| Compound | Space group | Method | Enthalpy of mixing ΔH_mix from the R3 end members Zn₃S₂Se and Zn₃S₂Te [meV/atom] |
|---|---|---|---|
| Zn6S4TeSe | R3 | PBEsol | 1.608 |